{"formula": "amorphous indium-zinc oxide (2:1 In:Zn)", "case": "O atom (bonded to 4 In; 3.13 Å from the defect) at interstitial H (charge -1; as H on metal; nearest metals Zn at 1.6 Å, Zn at 1.7 Å, In at 3.0 Å, Zn at 3.3 Å and In at 3.4 Å)", "xc": "r2SCAN", "remark": "such values missed their lab check; a learned potential made the glass; usually not the lowest form at this charge", "electric quadrupole coupling constant C_Q of the O-17 nucleus [MHz]": 3.06, "quadrupole asymmetry parameter η": 0.09}
{"formula": "amorphous Al2O3 surface at a coverage of 7.2 OH per nm²", "case": "C atom (in C2H5; bonded to 2 H and C, and to Al of the surface) of reacted ZnEt2 (split into C2H5Zn (on O) and C2H5 (on Al)), surface coverage 0.45 nm⁻²", "xc": "r2SCAN ΔSCF on r2SCAN+rVV10 geometries", "remark": "not checked against measurements; one small patch, and a learned potential made the glass; the surface is metastable, as it has a lower form; other products may be lower", "core-level C 1s binding-energy shift (relative to C bonded to 2 H, C and Zn in gaseous ZnEt2) [eV]": -1.42, "initial-state part of the C 1s shift (relative to C bonded to 2 H, C and Zn in gaseous ZnEt2) [eV]": -0.84, "final-state (screening) part of the C 1s shift (relative to C bonded to 2 H, C and Zn in gaseous ZnEt2) [eV]": -0.58}
{"formula": "the reaction TiCpCl* → TiCl* + (Cp)* on Al-terminated γ-TiAl(110)", "xc": "harmonic transition-state theory on RPBE//rev-vdW-DF2", "remark": "may include the slab's own magnetism; the saddle has no imaginary mode on a rigid slab", "base-10 logarithm of the forward reaction rate constant in s⁻¹ at 200 °C": -3.7, "base-10 logarithm of the forward reaction rate constant in s⁻¹ at 300 °C": -0.7, "base-10 logarithm of the forward reaction rate constant in s⁻¹ at 400 °C": 1.4}
{"formula": "CH2OH adsorbed on the Mo(110) surface precovered with 2.7 × 10^14 CH2CHCH2/cm²", "case": "surface cell area 1.12 nm²", "xc": "rev-vdW-DF2", "adsorbate net charge from Bader charge analysis [e]": -0.55, "adsorbate-induced work function change [eV]": -0.18, "highest harmonic wavenumber of the adsorbate [1/cm]": 3527}
{"formula": "pair of neutral He and Mo atoms in vacuum", "case": "lowest electronic state found, positive when Mo carries the partial positive charge", "xc": "scalar-relativistic r2SCAN", "dipole moment μ at an interatomic distance of 0.07 Å [D]": 0.37, "dipole moment μ at an interatomic distance of 0.1 Å [D]": 0.29, "dipole moment μ at an interatomic distance of 0.125 Å [D]": 0.30, "dipole moment μ at an interatomic distance of 0.15 Å [D]": 0.33, "dipole moment μ at an interatomic distance of 0.2 Å [D]": 0.37, "dipole moment μ at an interatomic distance of 0.25 Å [D]": 0.41}
{"formula": "the reaction AlI3* → AlI2* + I* on Al/Ir-terminated IrAl(110)", "xc": "rev-vdW-DF2", "remark": "this method missed its lab check; it probably has a faster way to split", "energy barrier for the surface reaction from the adsorbed initial state [eV]": 0.03, "apparent activation energy relative to the gas-phase reactant [eV]": -3.23}
{"formula": "the reaction Ta(NH3)F3* → Ta(NH3)F2* + F* on N-terminated ε-TaN(10-11)", "xc": "harmonic transition-state theory on RPBE//rev-vdW-DF2", "remark": "the barrier may be too low, as DFT didn't follow the whole path", "base-10 logarithm of the forward reaction rate constant in s⁻¹ at 200 °C": 13.0, "base-10 logarithm of the forward reaction rate constant in s⁻¹ at 300 °C": 13.1, "base-10 logarithm of the forward reaction rate constant in s⁻¹ at 400 °C": 13.1, "log10(k_rev/s⁻¹) at 300 °C, per site at unit coverages": 5.4}
{"formula": "the gas-phase dissociative ionization e⁻ + HfH(vinyl)3 → HfH(vinyl)2⁺ + C2H3 + 2 e⁻", "xc": "ωB97M-V//ωB97X-D3(BJ)", "remark": "not checked against measurements", "thermodynamic energy threshold E_thr at 0 K [eV]": 9.91}
{"formula": "elemental ruthenium", "sg": "P63/mmc", "case": "(2-1-10)-oriented surface, vicinal, unreconstructed, terrace plane: (10-10), terrace termination: short d12, edge termination: 2nd lowest PBEsol energy, min. CN: 5 (Ru)", "xc": "LDA on rescaled PBEsol geometries", "remark": "not checked against measurements", "surface formation energy [J m⁻²]": 4.2}
{"formula": "CO/Ir(211) adsorption system", "xc": "detailed balance with unit sticking on rev-vdW-DF2", "remark": "this method missed its lab check on binding energies", "log10 k_des (s⁻¹) at 200 °C": -9.7, "log10 k_des (s⁻¹) at 300 °C": -5.3, "log10 k_des (s⁻¹) at 400 °C": -2.3}
{"formula": "adsorbed CH3NC(CH3)NCH2 on Ni/Si-terminated NiSi(111)", "xc": "rev-vdW-DF2", "smallest bond length between C of the adsorbate and Si of the surface [angstrom]": 2.00, "smallest bond length between N of the adsorbate and Si of the surface [angstrom]": 1.82, "maximum C-N bond length within the adsorbate [angstrom]": 1.48, "C–C bond distance in the adsorbate [angstrom]": 1.50}
{"formula": "W (110), bare", "case": "methoxytrimethylsilane adsorbed, cell footprint 1.13 nm², gas pressure set to 10 Pa", "xc": "transition-state theory on r2SCAN+rVV10", "log10 θeq of the intact molecule at 250 °C, neglecting reactions": -4.3}
{"formula": "monoclinic hafnium(IV) oxide", "sg": "P21/c", "case": "oxygen vacancy neighboring substitutional carbon on the oxygen site (VO–CO), ground-state structure at each charge state q", "xc": "HSE06", "remark": "the supercell may bias an open shell's anisotropy; not checked against measurements", "defect level E(0/-1) − Ev, hydrostatic strain with ΔV/V₀ = -1.5% [eV]": 4.557, "defect level E(0/-1) − Ev, hydrostatic strain with ΔV/V₀ = +1.5% [eV]": 4.543, "(0/-1) charge transition level above the VBM at -2% biaxial strain in the (001) plane [eV]": 4.641, "(0/-1) charge transition level above the VBM at +2% biaxial strain in the (001) plane [eV]": 4.500, "defect level E(0/-1) − Ev, uniaxially stressed along [100] to -1% strain [eV]": 4.581, "defect level E(0/-1) − Ev, uniaxially stressed along [100] to +1% strain [eV]": 4.506}
{"formula": "amorphous SiO2 between TiN(001) electrodes with 1.7 more O per nm²", "case": "O atom (bonded to 1 Si at 1.63 Å and 1 Ti at 1.89 Å with an angle of 103°; 3.0 Å from the defect's centre; 2.1 Å into the amorphous SiO2 from the electrode's outer plane) at C on O's site (2.7 Å into the amorphous SiO2 from the electrode's outer plane) in a stack", "xc": "r2SCAN", "remark": "one small model of the interface; atoms move off their sites", "Bader charge on O in the ground state [e]": -1.41, "electron gain on the core-hole atom in bands within about 1 eV of the Fermi level": -0.01}
{"formula": "gas-phase dissociative ionization e⁻ + IrMe(CO) → IrMe⁺ + CO + 2 e⁻", "xc": "r2SCAN-D4//ωB97X-D3(BJ)", "remark": "not checked against measurements; includes a large, rough spin-orbit shift", "thermodynamic energy threshold E_thr at 0 K [eV]": 10.91}
{"formula": "gaseous SeMe2⁺", "case": "doublet, cation of: dimethylselenium", "xc": "ωB97X-D3(BJ)", "Hirshfeld atomic charge of Se [e]": 0.56, "stockholder (Hirshfeld) charge on each methyl ligand [e]": 0.22, "Se Hirshfeld spin population": 0.85, "Hirshfeld spin population per CH3 ligand": 0.08}